Simulation summary

Within DFT (PBE), cubic Cu2O (cuprous oxide) (space group Pn-3m, no. 224) (shear strain of +3% between the [001] and [110] directions) is found to have an energy relative to the unstrained cell of 0.292 meV/atom and a shear stress of 0.224 GPa.

A sheet of InSbTe3 (-1% biaxial strain in its plane) was studied in SevenNet-l3i5 (machine-learned potential), where its energy relative to the unstrained cell equals 1.138 meV/atom and its mean in-plane stress, positive in tension equals -0.573 N/m.

Within PET-OMat-S (machine-learned potential), trigonal Al4ZrC4 (aluminum zirconium carbide) (space group P-3m1, no. 164) (shear strain of +3% between the [11-20] and [0001] directions) is found to have an energy relative to the unstrained cell of 4.025 meV/atom and a shear stress of 3.582 GPa.

tetragonal strontium titanate (space group I4/mcm, no. 140) (+1% axial strain in the [001] direction) was studied in PBEsol+U, where its energy relative to the unstrained cell equals 0.940 meV/atom and its uniaxial stress, positive in tension equals 2.636 GPa.

Within Buckingham (force field), hexagonal TiO2 (titanium dioxide) (space group P6222, no. 180) ((11-20) biaxial strain, ε = -4.5%) is found to have an energy relative to the unstrained cell of 14.09 meV/atom and a mean in-plane stress, positive in tension of -2.168 GPa.

stannite CZTS (+2.4% equibiaxial strain in (100), other strain components zero) was studied in RPBE, where its energy relative to the unstrained cell equals 9.182 meV/atom and its mean in-plane stress, positive in tension equals 2.671 GPa.

2H-tungsten diselenide ((0001) biaxial strain, ε = +1%) was studied in PBE+D3(BJ), where its energy relative to the unstrained cell equals 2.639 meV/atom and its mean in-plane stress, positive in tension equals 2.260 GPa.

Within DFT (r2SCAN), a 2D slab of Se2 Te2 Ti1 Zr1 (+1.5% equibiaxial in-plane strain) (remark: doubtful) is found to have an energy relative to the unstrained cell of 4.182 meV/atom.